Calculated properties

Within PW91, hcp technetium(0001) surface (t_film = 17.6 Å) (remark: doubtful: it includes the strain energy of another functional's geometry) is found to have a surface energy of 2.19 J/m2.
Within GGA-PBE, antiperovskite Sc3InN [Pm-3m] is found to have a density of states within about 0.4 eV of the Fermi level of 0.463 states/eV per atom.